Computed values

DFT-PBEsol predicts that a (10-10) thin film of MgSc2SnO6 (thickness t ≈ 9 Å (ordered-cell indices), In substitution at the outermost Sc sites) has an avg. NN distance r_NN of 2.030 Å, an out-of-plane distance between the outermost atoms of 7.648 Å and a nearest-neighbour distance from a substitution site to the rest of the slab of 1.984 Å.
DFT-HSE06 predicts that MgSc2Ni in P4/mmm, no. 123 has a density of states within about 0.4 eV of the Fermi energy of 0.530 states/eV per atom.
DFT-HSE06 gives Sr2PtH6 in Cmce a calculated E_gap of 2.15 eV.
HSE06+D3(BJ) predicts that the Se_S defect (next to 1 Zn) in Zn2In2S5 in R3m, no. 160 (substituted fraction x = 1/20) has a calculated width of the largest electronic gap close to E_F of 0.932 eV and a calculated gap between the highest occupied and lowest unoccupied levels of 0.932 eV. In the lab, undoped Zn2In2S5 (IIIa, R3m) shows a band gap of 2.7 eV (300 K, direct, E perpendicular to c, absorption).